Computed values

gas-phase dissociative electron attachment e⁻ + GaMe2(CF3) → GaMe(CF3)⁻ + CH3 / PBE0-D3(BJ)//ωB97X-D3(BJ) (remark: not checked against measurements) / reaction threshold energy from thermochemistry at 0 K: 1.42 eV
gas-phase dissociative electron attachment e⁻ + phenol → Ph⁻ + OH / CCSD(T)//ωB97X-D3(BJ) (remark: not checked against measurements) / reaction threshold energy from thermochemistry at 0 K: 3.61 eV